Computed values

* ZnAs2 (P21/c), As vacancy, site 4e at 0.39 0.58 0.72: r²SCAN with HSE06 band edges (remark: further charges may be stable) (+1/0) level relative to the valence band maximum 0.90 eV, (+1/0) level's depth below the conduction band minimum 0.02 eV